Computed values

LAK on r²SCAN geometries run on amorphous In-Zn oxide (In:Zn = 1:5), O atom (bonded to 4 Zn; 3.02 Å from the defect) at interstitial H (charge +1; as a hydroxyl; nearest metals Zn at 2.3 Å, Zn at 2.4 Å, Zn at 2.6 Å, Zn at 2.7 Å and Zn at 2.8 Å) (remark: such values missed their lab check; a learned potential made the glass; includes a lasting rearrangement of the glass; the sign means little, as η is near 1) finished: ¹⁷O quadrupole coupling constant (C_Q) = -3.14 MHz
HSE06 on r²SCAN geometries run on amorphous indium zinc oxide with an atomic In:Zn ratio of 5:1, O atom (of a hydroxyl; neighbours Zn at 2.07 Å (which has 4 O), In at 2.14 Å (5 O); H at 0.994 Å; 0.99 Å from the defect) at interstitial H (charge -1; as a hydroxyl; nearest metals Zn at 2.5 Å, In at 2.6 Å, In at 2.9 Å, In at 2.9 Å and In at 3.0 Å) (remark: such values missed their lab check; a learned potential made the glass; it may ionize in a larger cell; metals trap two of the electrons, and in HSE06 such forms are almost never as stable as charge +1) finished: ¹⁷O quadrupole coupling constant (C_Q) = 6.20 MHz, η (EFG) = 0.69
HSE06 on r²SCAN geometries run on amorphous multicomponent oxide with In, Ga and Zn cations in a mole ratio of 1:1:2, O atom (neighbours Zn at 1.98 Å (which has 4 O), Zn at 2.00 Å (4 O), In at 2.15 Å (5 O), In at 2.25 Å (6 O); 2.56 Å from the defect) at an O vacancy (charge 0; the missing O was bonded to 1 In and 2 Zn; nearest metals Zn at 1.6 Å, Zn at 1.6 Å, In at 2.1 Å, Zn at 2.8 Å and In at 3.0 Å) (remark: such values missed their lab check; a learned potential made the glass) finished: ¹⁷O quadrupole coupling constant (C_Q) = 2.77 MHz, η (EFG) = 0.47
LAK on r²SCAN geometries run on amorphous multicomponent oxide with In, Ga and Zn cations in a mole ratio of 1:3:2, O atom (bonded to 2 In and 2 Ga at 1.90 to 2.47 Å), undefected host, quenched structure no. 6 (remark: such values missed their lab check; a learned potential made the glass) finished: ¹⁷O quadrupole coupling constant (C_Q) = -3.13 MHz
DFT (r2SCAN) run on amorphous indium gallium oxide with an atomic In:Ga ratio of 1:2, O atom (bonded to 1 In and 2 Ga; 3.04 Å from the defect) at an O vacancy holding one H (charge +1; as H on metal; the missing O was bonded to 2 In and 1 Ga; nearest metals Ga at 1.9 Å, In at 2.7 Å, Ga at 3.0 Å, Ga at 3.2 Å and In at 3.2 Å) (remark: such values missed their lab check; a learned potential made the glass) finished: ¹⁷O quadrupole coupling constant (C_Q) = 5.77 MHz, η (EFG) = 0.25
r²SCAN with semicore states run on amorphous multicomponent oxide with In, Ga and Zn cations in a mole ratio of 2:3:1, O atom (bonded to 2 Ga and 1 Zn at 1.84 to 1.99 Å), undefected host, quenched structure no. 7 (remark: such values missed their lab check; a learned potential made the glass) finished: ¹⁷O quadrupole coupling constant (C_Q) = 4.14 MHz
LAK on r²SCAN geometries run on amorphous phase of InGaZnO4 (3 K/ps quench), O atom (bonded to 1 In, 1 Ga and 1 Zn; 2.61 Å from the defect) at interstitial H (charge -1; as a hydroxyl; nearest metals Ga at 2.3 Å, Zn at 2.4 Å, Zn at 2.5 Å, Zn at 2.6 Å and In at 2.6 Å) (remark: such values missed their lab check; a learned potential made the glass; it may ionize in a larger cell; metals trap two of the electrons, and in HSE06 such forms are almost never as stable as charge +1) finished: ¹⁷O quadrupole coupling constant (C_Q) = 3.66 MHz
DFT (r2SCAN) run on amorphous In-Ga-Zn oxide (In:Ga:Zn = 2:1:3), O atom (of a hydroxyl; neighbours Zn at 1.94 Å (which has 4 O), Zn at 2.08 Å (4 O); H at 0.971 Å; 0.97 Å from the defect) at an O vacancy holding two H (charge +2; as one H on metal and a hydroxyl; the missing O was bonded to 4 In; nearest metals In at 2.2 Å, In at 2.2 Å, In at 2.5 Å, Zn at 3.0 Å and In at 3.1 Å) (remark: such values missed their lab check; a learned potential made the glass; includes a lasting rearrangement of the glass) finished: ¹⁷O quadrupole coupling constant (C_Q) = -6.39 MHz, η (EFG) = 0.26
DFT (r2SCAN) run on amorphous In-Ga-Zn oxide (In:Ga:Zn = 3:1:1), O atom (bonded to 2 In and 1 Ga; 3.11 Å from the defect) at an O vacancy holding one H (charge -1; as H on metal; the missing O was bonded to 2 In and 2 Zn; nearest metals Zn at 1.8 Å, Zn at 1.9 Å, In at 2.1 Å, In at 2.6 Å and Zn at 3.7 Å) (remark: such values missed their lab check; a learned potential made the glass; it may ionize in a larger cell; metals trap two of the electrons, and in HSE06 such forms are almost never as stable as charge +1) finished: ¹⁷O quadrupole coupling constant (C_Q) = 3.94 MHz, η (EFG) = 0.64
DFT (r2SCAN) run on amorphous In-Ga-Zn oxide (In:Ga:Zn = 4:1:1), O atom (bonded to 4 In; 3.16 Å from the defect) at an O vacancy (charge +2; the missing O was bonded to 3 In; nearest metals In at 2.3 Å, In at 2.4 Å, In at 2.8 Å, In at 3.6 Å and In at 3.6 Å) (remark: such values missed their lab check; a learned potential made the glass; includes a lasting rearrangement of the glass) finished: ¹⁷O quadrupole coupling constant (C_Q) = 2.30 MHz, η (EFG) = 0.75
r²SCAN with semicore states run on amorphous gallium zinc oxide with an atomic Ga:Zn ratio of 2:1, O atom (bonded to 3 Ga at 1.79 to 2.02 Å), undefected host, quenched structure no. 6 (remark: such values missed their lab check; a learned potential made the glass) finished: ¹⁷O quadrupole coupling constant (C_Q) = 5.20 MHz
DFT (r2SCAN) run on amorphous Ga2O3, O atom (bonded to 3 Ga; 2.96 Å from the defect) at interstitial H (charge -1; as H on metal; nearest metals Ga at 1.5 Å, Ga at 2.5 Å, Ga at 2.8 Å, Ga at 3.2 Å and Ga at 3.4 Å) (remark: such values missed their lab check; a learned potential made the glass; usually not the lowest form at this charge) finished: ¹⁷O quadrupole coupling constant (C_Q) = 6.40 MHz, η (EFG) = 0.30
LAK on r²SCAN geometries run on amorphous multicomponent oxide with In, Ga and Zn cations in a mole ratio of 1:2:1, O atom (bonded to 3 Ga; 3.80 Å from the defect) at interstitial H (charge -1; as a hydroxyl; nearest metals Ga at 2.2 Å, Zn at 2.4 Å, Zn at 2.5 Å, Ga at 2.5 Å and Zn at 2.6 Å) (remark: such values missed their lab check; a learned potential made the glass; metals trap two of the electrons, and in HSE06 such forms are almost never as stable as charge +1; includes a lasting rearrangement of the glass) finished: ¹⁷O quadrupole coupling constant (C_Q) = 5.79 MHz
LAK on r²SCAN geometries run on amorphous multicomponent oxide with In, Ga and Zn cations in a mole ratio of 1:3:6, O atom (bonded to 1 Ga and 2 Zn; to 1 Ga and 3 Zn without the defect; 2.72 Å from the defect) at an O vacancy holding one H (charge -1; as H on metal; the missing O was bonded to 1 Ga and 3 Zn; nearest metals Zn at 1.7 Å, Ga at 1.8 Å, Zn at 2.1 Å, Zn at 2.1 Å and Ga at 3.4 Å) (remark: such values missed their lab check; a learned potential made the glass; it may ionize in a larger cell; metals trap two of the electrons, and in HSE06 such forms are almost never as stable as charge +1; the sign means little, as η is near 1) finished: ¹⁷O quadrupole coupling constant (C_Q) = -2.42 MHz
r²SCAN with semicore states run on amorphous gallium zinc oxide with an atomic Ga:Zn ratio of 5:1, O atom (bonded to 3 Ga at 1.89 to 1.94 Å), undefected host, quenched structure no. 7 (remark: such values missed their lab check; a learned potential made the glass) finished: ¹⁷O quadrupole coupling constant (C_Q) = 6.96 MHz
r²SCAN with semicore states run on amorphous gallium zinc oxide with an atomic Ga:Zn ratio of 1:5, O atom (bonded to 4 Zn at 1.93 to 2.15 Å) (the higher in coupling of 2 such), undefected host, quenched structure no. 5 (remark: such values missed their lab check; a learned potential made the glass) finished: ¹⁷O quadrupole coupling constant (C_Q) = -2.88 MHz